With DFT (r2SCAN), we obtain for N on O's site in HfO2 (Pca21) (on the O site with 4 Hf neighbours at a mean 2.18 Å, net spin 0 μB at charge +5 and 1 μB at charge +4, in a metastable form at charge +4) (remark: it has rearranged away from the named sites; one charge is never the lowest (negative U); an unsure charge correction; a lower structure may be missing; such values missed their lab check) a relaxation energy in charge state +4, from the equilibrium geometry of charge state +5 of 4.07 eV. With r2SCAN+rVV10, we obtain for a parallel heterobilayer of MgBr$_2$ on GaSe with AbbA BcA stacking (atomic planes listed from the bottom, A/B/C for anions, layers strained to share one in-plane unit cell) (remark: not checked against measurements) an interlayer separation measured between the facing planes of atoms of 3.331 Å, a ΔV (top vacuum − bottom vacuum) of 102.9 mV, an interlayer shear frequency ω$_S$ in the rigid-layer model of 13.5 cm⁻¹, an interlayer breathing mode frequency in the rigid-layer approximation of 27.9 cm⁻¹ and an interlayer electron transfer (bottom to top) of -2.37 ×10¹² cm⁻². Calculations on a V atom (in Cl2HOV; bonded to O and 2 Cl, and to O of the surface) of the adsorbed product of the step O-VCl3* + H2O → O-VCl2(OH)* + HCl (earlier: VCl4 binds at O-H and loses Cl as HCl) on silanol-terminated SiO$_2$ (α-cristobalite, (101) face) with 4.9 single ≡Si–OH sites per nm² (areal coverage of 0.61 per square nanometer) with PBEsol ΔSCF on r2SCAN+rVV10 geometries (remark: not checked against measurements; the product may have lower forms; less sure, as electrons probably drifted into a level that the hole pulls down; about the mean of a spin-split line; less sure for a transition metal in a compound) yield a V 2p3/2 XPS chemical shift with respect to V bound to O and 3 Cl in gas-phase VOCl$_3$ of -1.91 eV. Calculations on the reaction in water in which H$_2$O$_2$ oxidizes the Si–H bond of Si(SiH$_3$)$_3$–H (a molecular model of silicon) (+3 explicit H2O, 1 M etchant, 1-step oxidation) with PBE0-D3(BJ)/SMD//B3LYP-D4 (remark: this method missed its lab check) yield an activation free energy at 25 °C (largest rise from the reactants or any earlier minimum) of 134.0 kJ mol⁻¹ and a log₁₀(k$_{TST}$/s⁻¹) per bond (25 °C, [etchant] = 1 M) of -10.7. Calculations on HI* dissociation into H* and I* on CO-covered Rh(111) (CO coverage 9.9 nm⁻²) (surface cell area 1.01 nm²) with harmonic transition-state theory on r2SCAN+rVV10//rev-vdW-DF2 (remark: the same calculation in rev-vdW-DF2 missed its lab check on clean surfaces' barriers; the layer rearranges into a higher form than its reference, and a lower one may exist; the slab's lower magnetic state isn't used) yield a log10 of the forward rate constant in s⁻¹ at 200 °C of 6.9, a log10 of the forward rate constant in s⁻¹ at 300 °C of 7.9 and a log10 of the forward rate constant in s⁻¹ at 400 °C of 8.6. With optB88-vdW on rev-vdW-DF2 geometries, we obtain for an ordered monolayer of the amine C18H39N (R-NH2 → RNH2*, R = octadecyl) on bare Al(111) (4.84 molecules per nm², 1 per cell) (remark: this kind of calculation missed its lab check; such changes were mostly too negative; noisy by about 0.05 eV; a thicker slab binds a little more weakly; its size may be too small, as electrons can leak through the layer) a work function difference (coated minus uncoated) of -2.63 eV. With binary-encounter-Bethe (BEB) theory on G0W0 levels//ωB97X-D3(BJ), we obtain for gaseous Sb(vinyl)3 (name: trivinylantimony) (remark: not checked against measurements) a total electron-impact ionization cross section Q$_{ion}$(70 eV) of 20.9 Å², a total electron-impact ionization cross section Q$_{ion}$(100 eV) of 19.8 Å², a total electron-impact ionization cross section Q$_{ion}$(200 eV) of 15.2 Å², a total electron-impact ionization cross section Q$_{ion}$(500 eV) of 8.67 Å² and a total electron-impact ionization cross section Q$_{ion}$(1000 eV) of 5.19 Å². Calculations on N_O near the a-SiO$_2$/a-InGaZnO$_4$ interface (1.3 Å from interface 1 in a-InGaZnO$_4$, coordinated by 1 Ga and 2 In) with DFT (r2SCAN) (remark: one site in one model; includes a wider rearrangement of the stack; not converged with the cell's size; an unsure charge correction; the same calculation in HSE06 missed its lab check) yield an effective Hubbard correlation energy U of the defect at charge +3 of -0.73 eV. With DFT (r2SCAN), we obtain for one Ge interstitial in porous carbon-doped oxide (SiCOH) with a methyl-to-Si ratio of 2/3 (in the +1 charge state, mean over the most stable site of each cell) (remark: this method missed its lab check; the glass is a bond-switching model) a distance from Ge to its nearest neighbor of 2.16 Å. Calculations on a Zn atom (bonded to 4 O; 3.89 Å from the defect) at an O vacancy (charge +2; the missing O was bonded to 2 Ga and 1 Zn; nearest metals Ga at 2.3 Å, Zn at 2.4 Å, Ga at 2.6 Å, Ga at 3.5 Å and Ga at 3.6 Å) in a-InGaZnO (In:Ga:Zn = 1:4:1) with LAK on r2SCAN geometries (remark: such values missed their lab check; a learned potential made the glass) yield a ⁶⁷Zn quadrupolar coupling constant C_Q of -29.0 MHz. With transition-state theory on r2SCAN+rVV10, we obtain for the reaction O-H* + SiH3(NiPr2) → O-SiH3* + HNiPr2 (first ligand exchange) on GaN(0001) with every top Ga atom capped, three in four by OH and one in four by H$_2$O (1.05 nm² surface cell) (remark: this method missed its lab check on barriers; other bonds change too; the polar slab has an unscreened field) a log k (base 10, s⁻¹) relative to an intermediate as the starting state, T = 100 °C of 8.9, a log k (base 10, s⁻¹) relative to an intermediate as the starting state, T = 200 °C of 9.7, a log k (base 10, s⁻¹) relative to an intermediate as the starting state, T = 300 °C of 10.2 and a log k (base 10, s⁻¹) relative to an intermediate as the starting state, T = 400 °C of 10.5. Calculations on La,V-codoped polar orthorhombic ZrO$_2$ (Pca2₁) with 3.12% La and 3.12% V on the cation sites (no applied stress, one quasirandom Zr$_{30}$LaVO$_{64}$ supercell, single-domain homogeneous reversal, Pbcm-mediated, O crossing from one side of the cation planes to the other) with HSE06 on r2SCAN+rVV10 geometries yield a theoretical E$_{gap}$ (at the transition state) of 3.21 eV. Calculations on V impurity in RuSi (ruthenium monosilicide) (Pm$\bar{3}$m, no. 221) (rich limits from the elemental reference phases or the onset of spontaneous vacancy formation, neglecting secondary compound phases) with DFT (r2SCAN) (remark: this method missed its lab check; the lone guest isn't fully relaxed; this route is in doubt) yield an equilibrium activation energy for diffusion by the Ru vacancy mechanism, relative to its most stable site (Ru-rich limit) of 4.48 eV, an equilibrium activation energy Q for diffusion via Si vacancies in the Ru-rich limit, measured from its lowest-energy site of 3.93 eV, an equilibrium activation energy Q for diffusion via Ru vacancies in the Si-rich limit, measured from its lowest-energy site of 4.21 eV and an equilibrium activation energy for diffusion by the Si vacancy mechanism, relative to its most stable site (Si-rich limit) of 4.74 eV. Calculations on aqueous-phase oxidative attack of HOCl on the Ge–Ge bond of a GeH$_2$(GeH$_3$)-GeH$_3$ cluster representing germanium (+3 explicit H2O, 1 M etchant, 1-step oxidation) with r2SCAN-D4/SMD//B3LYP-D4 (remark: this method missed its lab check; B3LYP-D4 and ωB97M-V disagree, so the saddle may be misplaced; only the oxidant's O transfer was searched, and its Cl transfer may be much faster; ωB97M-V's barriers for Ge and SiGe are far above those from measured etch rates) yield a log₁₀(k$_{TST}$/s⁻¹) per bond (25 °C, [etchant] = 1 M) of -2.6. Calculations on atomic Cl on the Co/Si-terminated CoSi(100) surface (1.3 Cl atoms/nm², most stable site) with r2SCAN+rVV10 on rescaled rev-vdW-DF2 geometries (remark: the same calculation in rev-vdW-DF2 missed its lab check on pure metals; the slab may have a lower magnetic state; the clean slab may be magnetic) yield an adsorption energy of Cl from gaseous HCl with release of ½ H$_2$(g), negative for exothermic adsorption of -1.28 eV. With RPBE//rev-vdW-DF2, we obtain for CH$_3$CH(CH$_3$)OH* → CH$_3$CH(CH$_3$)O* + H* on Ru(0001) precovered with 2.9 tmm nm⁻² (1.02 nm² cell, tmm: trimethylenemethane) a transition-state energy referenced to the vapour-phase reactant of 2.37 eV. Calculations on intact adsorbed XeF2 on bare ($\bar{1}$11) surface of monoclinic ZrO$_2$ (areal coverage of 0.75 per square nanometer) with r2SCAN on r2SCAN+rVV10 geometries (remark: at best metastable, as a reacted form is lower) yield an adsorbate-induced vacuum level shift relative to the adsorbate-free surface of -0.29 eV. Calculations on the Be$_{\mathrm{C}}$–B$_{\mathrm{C}}$ center in cubic diamond (carbon) (ground-state structure at each charge state q) with DFT (r2SCAN) yield a (-/0) charge transition level above the VBM of 0.41 eV, a dε(0/-1)/dP, referenced to the VBM of -1 meV/GPa and a shift per unit pressure of the (0/-1) trap depth measured from the conduction band edge, E$_C$ − E$_T$ of 7 meV/GPa. Calculations on the point defect Re$_{\mathrm{i}}$ in TaSi$_2$ (tantalum disilicide) (P6$_2$22, no. 180) with optB86b-vdW on r2SCAN geometries (remark: not checked against measurements) yield a solution energy of Re relative to bulk Re of 4.09 eV. Calculations on Rh replacing one Ni atom in the topmost atomic layer of the Ni-terminated (100) surface of δ-Ni$_2$Si (axes chosen so that b < a < c) with r2SCAN+rVV10 on rescaled rev-vdW-DF2 geometries (remark: the same calculation in rev-vdW-DF2 missed its lab check on pure metals; the clean slab may be magnetic; run without spin, though it may be magnetic) yield an E$_f$(Rh_Ni) vs. solid Rh and FM bulk Ni of -0.22 eV. With r2SCAN+rVV10, we obtain for wurtzite AlN with Mg on 18.8% of the cation sites and compensating vacancies on 6.25% of the N sites (zero stress, one Al$_{39}$Mg$_9$N$_{45}$ SQS supercell, coherent switching path through the planar layered-hexagonal structure) a c-axis spontaneous polarization, half the polarization change on switching of 111.3 μC cm⁻², a mean anion displacement between the two polarization states, relative to the cations of 1.080 Å and a path-averaged effective charge of an anion of -2.99 e. Calculations on the gas-phase protolysis MoF6 + HBr → MoBrF5 + HF with PW6B95-D3(BJ)//ωB97X-D3(BJ) (remark: the same calculation in ωB97M-V missed its lab check on activation energies; part of the path wasn't followed, so the barrier may be higher) yield a 298 K activation enthalpy for the singlet channel measured from the separated-reactant asymptote of 87.0 kJ mol⁻¹. With r2SCAN+rVV10, we obtain for a free-standing (10-10) film of 4 cation layers cut from hexagonal (P-3m1) La2O3 (indexed on a 3.9 × 3.9 × 6.1 Å cell, 2×1 cell, with 2 H2O taken up on each face per 48 Å² cell) (remark: not checked against measurements) an excess energy over bulk hexagonal (P-3m1) and gas-phase H$_2$O at 0 K of 32.6 meV per cation. Calculations on the point defect Rh$_{\mathrm{i}}$ in cubic gallium arsenide (spin magnetic moments of 1 and 0 μB in charge states 0 and -1, respectively) with HISS (remark: one vibration describes it poorly; such barriers missed their lab check, and real ones can be far lower) yield a classical electron capture barrier at charge 0 from the configuration coordinate diagram of 0.04 eV and an electron capture barrier from Marcus theory (initial charge state 0) of 0.01 eV.